First-principles data

* SiP2O7 (silicon pyrophosphate) (P6_3/m, #176), +2% biaxial strain parallel to (0001), zero out-of-plane strain: HSE06@PBE calculated bandgap 7.87 eV
* GaInSb2 (P3m1, #156): PBE average volume per atom 33.2 Å3/atom